First-principles data

ZnSb2 (0 0 1) surface [Pa-3, No. 205], 6.6 Å thick film | LDA (remark: doubtful) | DOS near EF (about ±0.2 eV): 0.306 states/eV per atom
SnGe6Si [P3m1, No. 156], point defect Al(Si), substituted fraction x = 1/4 | SevenNet-l3i5 (machine-learned potential) | energy of substitution: 0.0 eV
Al4HfZrC5 [R3m, No. 160], neutral point defect Hf(Al) (site 2 of 4), pure-element reservoirs, 33-atom supercell | LDA (remark: doubtful: it includes the strain energy of another functional's geometry) | defect formation enthalpy ΔHf: -0.6 eV
aluminum trichloride, 2D form, at an in-plane biaxial strain of +1% | HSE06@PBE | computed maximum bandgap in the neighbourhood of the Fermi energy: 7.121 eV | computed gap between the highest occupied and lowest unoccupied levels: 7.121 eV
In3GaSe2S2 [P3m1, No. 156], neutral point defect V(S) (site 1 of 2), simulation box of 32 atoms | HSE06@PBE | computed gap between the highest occupied and lowest unoccupied levels: 0.918 eV
pyrophanite (MnTiO3) [R-3], neutral Ti-on-Mn antisite, 40-atom cell, from the pure elements | vdW-DF (remark: doubtful: it includes the strain energy of another functional's geometry) | defect formation enthalpy ΔHf: -1.9 eV
Hf3Zr2TiN6 (1 0 0) surface [C2/m, No. 12], 9.5 Å thick film | r2SCAN | vacuum work function: 3.1 eV
lead(II) selenide [Cmcm, No. 63], 2D form, 2-layer-thick film | rev-vdW-DF2 | ionisation energy: 4.6 eV
zirconium oxide (1 0 0) surface [P42/nmc, No. 137], 21.7 Å thick film | HSE06@PBE | computed band-gap energy: 5.5 eV [experiment: bulk ZrO2 (tetragonal, P42/nmc): band gap 5.8 eV]
CuAu-ordered GaAlAs2 [P-4m2] | r2SCAN+D3(BJ)-ATM | cell volume per atom: 23 Å3/atom
cerium trialuminide (1 1 1) surface [Pm-3m, No. 221], 19.9 Å thick film | r2SCAN | γ_surf: 1.2 J m⁻²
Sn2Ge3SeTe4 (0 1 0) surface [Cm, No. 8], 6.3 Å thick film | PBEsol (remark: doubtful: the k-mesh, or the interpolation on it, may be too coarse) | z_max − z_min of the slab's atomic positions: 4.295 angstrom | smallest interatomic separation: 2.340 angstrom
Ti3TaAl8 [Cm, No. 8], neutral point defect H(i), pure-element reservoirs, 24-atom supercell | PET-MAD-S 1.6 (machine-learned potential) | defect formation enthalpy ΔHf: 0.3 eV
Ni2Al5 [R-3m, No. 166] | LDA | a-axis length: 2.791 angstrom | lattice constant c: 42.33 angstrom | volumetric mass density: 4.402 g/cm3 | ⟨dNN⟩: 2.473 angstrom | smallest interatomic separation: 2.415 angstrom
GeAsSe, point defect Al(Ge) (site 2 of 2) in a sheet, substituted fraction x = 1/8 | HSE03 | ionisation energy: 5.9 eV
Y2C electride [R-3m], (11-20) surface, 10.7 Å film | r2SCAN+rVV10 (remark: doubtful: it includes the strain energy of another functional's geometry) | γ_surf: 1.5 J m⁻²
NiZnS4 (0 1 0) surface [P21/c, No. 14], 8.6 Å thick film | PBEsol | γ_surf: 0.3 J m⁻²
L10 FeNi | PBEsol | volumetric mass density: 8.805 g/cm3 | ⟨dNN⟩: 2.476 angstrom | average nearest-neighbor distance around Fe (CN = 12): 2.481 angstrom | average nearest-neighbor distance around Ni (CN = 12): 2.481 angstrom [experiment: FeNi (tetrataenite, P4/mmm): density 8.28 g/cm³]
MgZn2Te3 [P3m1] | r2SCAN | a-axis length: 4.394 angstrom | lattice constant c: 10.84 angstrom | volumetric mass density: 4.929 g/cm3 | ⟨dNN⟩: 2.669 angstrom | smallest interatomic separation: 2.644 angstrom
WSSe [P-3m1, No. 164], 2D form, 3-layer-thick film | PET-OMat-S+D3(BJ) (machine-learned potential) | cleaving energy: 0.6 J m⁻²
B3 aluminium phosphide (1 1 0) surface, 7.7 Å thick film | PBEsol | γ_surf: 1.0 J m⁻²
aluminium tantalate (1 0 0) surface [C2/m, No. 12], 5.8 Å thick film | PBE (remark: doubtful: it includes the strain energy of another functional's geometry) | γ_surf: 0.6 J m⁻²
FeB-type TiSi [Pnma], (010) surface, 3.6 Å film | PBEsol | vacuum work function: 4.3 eV
beta-zinc pyrovanadate (1 1 0) surface [C2/m, No. 12], 10.1 Å thick film | r2SCAN | ionisation energy: 7.9 eV
beta-thorium(IV) chloride, neutral point defect V(Th), simulation box of 30 atoms | HSEsol (remark: doubtful: the cell, or its vacuum, may be too small for this result) | computed maximum bandgap in the neighbourhood of the Fermi energy: 3.178 eV | computed gap between the highest occupied and lowest unoccupied levels: 3.178 eV
YSc4N5 [C2/m], (100) surface, 9.4 Å film | PBE | electron affinity (EA): 3.1 eV
TaNb3AsP3 (0 1 0) surface [Cm, No. 8], 8.4 Å thick film | PBE | DOS near EF (about ±0.2 eV): 0.636 states/eV per atom
ε-tantalum mononitride [P-62m, No. 189] | PBE | formation energy: -1.2 eV atom⁻¹ [experiment: TaN (hexagonal): formation enthalpy -252.5 kJ/mol]
NiAs-type platinum monobismuthide (11-20) surface, 6.5 Å thick film | PET-OMat-S (machine-learned potential) | γ_surf: 0.5 J m⁻²
TaNbC [P3m1], neutral Ta interstitial, 27-atom cell, from the pure elements | r2SCAN | defect formation enthalpy ΔHf: 8.5 eV
K4Cl3Br [R-3m], neutral Br vacancy, under +1% of biaxial strain in the (0001) plane ({111} on the underlying cubic axes), 32-atom cell | r2SCAN (remark: doubtful) | total magnetic moment per cell: 1 Bohr magnetons
CuIn4 (1 1 0) surface [Ccce, No. 68], 8.2 Å thick film | PBEsol | ⟨dNN⟩: 2.581 angstrom | z_max − z_min of the slab's atomic positions: 6.469 angstrom | smallest interatomic separation: 2.561 angstrom